According to r2SCAN+U+rVV10, monoclinic Rb2NiCl7 (C2/c) has an energy of formation of -1.17 eV/atom.
At the r2SCAN level, monoclinic Ta5Nb2Pt (C2/m) shows an energy of formation of -0.19 eV/atom.
According to r2SCAN, orthorhombic ZrPt6Cu5 (Cmmm) has an energy of formation of -0.45 eV/atom.
According to r2SCAN, VMn3Ni12 (P4/mmm) has an energy of formation of -0.20 eV/atom.
At the r2SCAN+rVV10 level, Ba3Zr2Se7 (I4/mmm) shows an energy of formation of -1.99 eV/atom.
According to r2SCAN+rVV10, WAs2O8 (C2/m) has an energy of formation of -1.58 eV/atom.
At the r2SCAN level, monoclinic YGeS3 (P2_1/c) shows an energy of formation of -1.32 eV/atom.
At the r2SCAN level, orthorhombic CsTiF5 (Immm) shows an energy of formation of -3.55 eV/atom.
At the r2SCAN level, tetragonal VCr2Ni9 (P4/mmm) shows an energy of formation of -0.06 eV/atom.
According to r2SCAN, cubic Zr4Fe2N (Fd-3m) has an energy of formation of -0.62 eV/atom.
According to r2SCAN, IrCuZnGa (F-43m) has an energy of formation of -0.24 eV/atom.
At the r2SCAN+rVV10 level, TlAgBiCl6 (C2) shows an energy of formation of -0.99 eV/atom.
At the r2SCAN+U+rVV10 level, NaCu2TeCl8 (P-1) shows an energy of formation of -0.91 eV/atom.
According to r2SCAN, tetragonal Fe2CoAl (P4mm) has an energy of formation of -0.21 eV/atom.
According to r2SCAN, monoclinic Ag2ZnZr2F14 (C2/m) has an energy of formation of -2.95 eV/atom.
According to r2SCAN, tetragonal ScNb2Ga4 (I4/mmm) has an energy of formation of -0.50 eV/atom.
At the r2SCAN level, CeMgPN (R-3m) shows an energy of formation of -1.32 eV/atom.
At the r2SCAN level, Ti3TaC2As2 (P3m1) shows an energy of formation of -0.95 eV/atom.
At the r2SCAN level, hexagonal Ni3PtCu3 (P6_3/m) shows an energy of formation of -0.01 eV/atom.
At the r2SCAN level, Ba2MgPuO6 (Fm-3m) shows an energy of formation of -3.04 eV/atom. Measurements on Ba2MgPuO6 (Fm-3m) find a formation enthalpy of -2995.8 kJ/mol (single crystal, 298.15 K).
According to r2SCAN, cubic TiCoIrZn (F-43m) has an energy of formation of -0.55 eV/atom.
According to r2SCAN, tetragonal CuIn2Ga8 (P4/mmm) has an energy of formation of 0.06 eV/atom.
At the r2SCAN+rVV10 level, trigonal AuNb2S4 (P3m1) shows an energy of formation of -0.98 eV/atom.
According to r2SCAN, tetragonal LaNi4B4 (P4_2/n) has an energy of formation of -0.40 eV/atom.